DFT results

r2SCAN run on Sr5CaO6 (#12), (131) surface plane, outermost layer Sr5CaO6, subsurface Sr5CaO6 finished: theoretical surface gap = 3.03 eV